Computed values

| formula | space group | method | result |
|---|---|---|---|
| Lu2Cl3I3 | P-6 | GGA-PBEsol | stiffness matrix element C11 3.96 GPa; stiffness matrix element C12 6.63 GPa; stiffness matrix element C13 11.71 GPa; stiffness matrix element C33 92.19 GPa; stiffness matrix element C44 12.46 GPa |
| SrPtCuZn | R3m | PET-OMAD-S (machine-learned potential) | isotropic shear modulus μ (Hill approximation) 26.63 GPa; E_VRH 70.04 GPa; stiffness matrix element C11 147.6 GPa; stiffness matrix element C12 73.52 GPa; stiffness matrix element C13 19.54 GPa; stiffness matrix element C33 87.70 GPa |